- NaRuO3 (sodium ruthenium oxide) [P21/m, No. 11]: DFT-r2SCAN average Na-site bond length (4 nearest neighbors) 2.404 angstrom